DFT results

At the PET-OMat-S (machine-learned potential) level, Rh2ZnSn4 (R-3m) shows an elastic constant C44 of 22.22 GPa, a Poisson's ratio (Hill average) of 0.386, a longitudinal speed of sound in a polycrystal of 3.669 km/s, a transverse speed of sound in a polycrystal of 1.581 km/s and an elastic Debye temperature of 190.9 K.
At the r²SCAN+D3(BJ) level, digallium pentatelluride (I4/m) shows a volume of 31 Å³ per atom.
At the DFT-PBEsol level, the (100) face of ZrPd2Al5 (I4/mmm) (8.2 Å thick film) shows a surface energy of 1.8 J/m².
According to WC, V6PtGa (Pm-3) has a density of states within about 0.4 eV of the Fermi level of 1.256 states/eV per atom.
According to DFT-r2SCAN, V4MoRh5 (P4/mmm) has a lattice constant a of 2.715 Å and a lattice constant c of 18.47 Å.
At the PET-OMat-S (machine-learned potential) level, RbCdSbBr2Cl4 (C2) shows a transverse speed of sound in a polycrystal of 1.187 km/s and an elastic Debye temperature of 120.0 K.
At the r²SCAN+D3(BJ)-ATM level, the (010) face of Ti3Se (Cmcm) (14.1 Å thick film) shows a work function of 3.8 eV.
According to DFT-HSE06, a Mg substitutional on Mn in CsMnTe2 (P-1) (1-in-8 replacement) has a calculated widest gap near the Fermi level of 0.707 eV, a calculated gap between filled and empty levels of 0.000 eV, a net spin moment of the cell of 3 μB and a largest spin moment on one atom of 4.212 μB.
According to DFT-r2SCAN, the (11-20) face of ScAgTe2 (R3m) (8.4 Å thick film) has a calculated band gap of 1.3 eV.
At the HISS level, La4BiAs2 (P21/m) shows a density of states within about 0.4 eV of the Fermi level of 0.597 states/eV per atom.
According to DFT-r2SCAN, Ta3W2N5 (Amm2) has a lattice constant a of 2.877 Å, a lattice constant b of 2.909 Å and a lattice constant c of 25.14 Å.
According to MACE-MPA-0 (machine-learned potential), neutral antisite Pt on the Cu sublattice in NbPt5Cu2 (C2/m) (32 atoms per supercell, pure elements as reference) has a defect formation energy of 0.4 eV.
At the DFT-r2SCAN level, a neutral vacant Pt site in PtNiAl2 (I-4m2) (36 atoms per supercell, pure elements as reference) shows a defect formation energy of 2.5 eV.
According to DFT-HSE06, the (11-20) face of NbTi2C3 (P-3m1) (9.2 Å thick film) has a density of states within about 0.2 eV of the Fermi level of 0.256 states/eV per atom.
At the DFT-HSE06 level, the (110) face of Sc3Pd2Cu (P4/mmm) (4.6 Å thick film) shows a work function of 3.3 eV.
At the DFT-r2SCAN level, an As substitutional on Te (site 2 of 3) in Zn3SeTe2 (Pmm2) (1-in-8 replacement) shows a lattice constant a of 4.192 Å, a lattice constant b of 12.61 Å, a lattice constant c of 5.886 Å, a mean distance from the doped site to its 4 nearest neighbours of 2.411 Å and a change in volume per atom of -2.250 %.
At the DFT-r2SCAN level, the (010) face of Ag5Cu4 (Fmmm) (4.0 Å thick film) (remark: doubtful) shows a work function of 4.5 eV.
At the DFT-r2SCAN level, a neutral vacant N site (next to 4 Hf and 2 Ti) in HfZrTi2N4 (P4/mmm) (simulation box of 32 atoms) shows a mean outward shift of the defect site's first shell of neighbours of 0.017 Å and a largest shift of a host atom of 0.056 Å.
At the DFT-r2SCAN level, an Au substitutional on Mg in MgZn2WN4 (I-42m) (1-in-5 replacement) shows a net spin moment of the cell of 1 μB and a largest spin moment on one atom of 0.307 μB.
At the DD-PBE0 level, a Mg substitutional on Nb in lithium niobite (P63/mmc) (1-in-8 replacement) (remark: doubtful: a hybrid seldom loses a moment, so this one has probably kept a false state from its start) shows a calculated gap between filled and empty levels of 0.000 eV, a net spin moment of the cell of 0.110 μB and a largest spin moment on one atom of 0.015 μB.
At the DFT-HSE06 level, the (001) surface of V8AlGe2 (C2/m) (16.8 Å film) (remark: doubtful: it includes the strain energy of another functional's geometry) shows a surface energy of 2.7 J/m².
At the DFT-PBEsol level, a Mg substitutional on Ag in Co2AgAl (P-6m2) (1-in-9 replacement) (remark: doubtful) shows a spin polarisation near the Fermi level of -37.24 %, a net spin moment of the cell of 12.47 μB and a largest spin moment on one atom of 0.833 μB.
At the DFT-HSE06 level, a Bi substitutional on S (next to 1 Sb) in a sheet of SbS2 (1-in-20 replacement) (remark: doubtful: the cells may differ in a second way, such as a distortion that only some of them made, so their differences needn't come from the stated change) shows a calculated widest gap near the Fermi level of 1.205 eV and a calculated gap between filled and empty levels of 0.611 eV.
At the SCAN level, a Sc substitutional on Ca in Ca3AuSn3Ge2 (P31m) (1-in-9 replacement) (remark: doubtful: it includes the strain energy of another functional's geometry) shows a substitution energy of 0.4 eV.
At the B1WC level, Pb3CdS4 (Imm2) shows a calculated widest gap near the Fermi level of 1.575 eV and a calculated gap between filled and empty levels of 1.575 eV.
At the DFT-r2SCAN level, a neutral Ca-on-Ru antisite in CaLa2RuO6 (P21/c) (40-atom cell) shows a mean outward shift of the defect site's first shell of neighbours of 0.214 Å and a largest shift of a host atom of 0.292 Å.
According to DFT-HSE06, the (110) face of Ir3Rh2 (I4/mmm) (7.6 Å thick film) has a density of states within about 0.2 eV of the Fermi level of 1.233 states/eV per atom.
According to DFT-r2SCAN, Ge substituting for Al (next to 6 Al and 6 Ti) in Ti2Al3 (P4/m) (1 in 24) has a density of states within about 0.4 eV of the Fermi level of 0.549 states/eV per atom.
According to DFT-HSE06, a S substitutional on P in Y2Pd6P3 (P31m) (1-in-9 replacement) has a density of states within about 0.4 eV of the Fermi level of 0.354 states/eV per atom.
According to DFT-PBEsol, neutral antisite Cu on the B sublattice (site 2 of 4) in Li6CuB4O10 (P1) (simulation box of 42 atoms) (remark: doubtful) has a net spin moment of the cell of 2 μB and a largest spin moment on one atom of 0.606 μB.
At the DFT-r2SCAN level, the (001) surface of Sr5O4 (I4/m) (10.4 Å film) shows an ionization potential of 2.3 eV.
According to AM05, a Cu substitutional on Mn in βII-lithium manganese silicate (1-in-4 replacement) (remark: doubtful: the moment doesn't fit the electron count, so bands are partly filled on this k-mesh) has a calculated widest gap near the Fermi level of 2.179 eV and a calculated gap between filled and empty levels of 0.000 eV.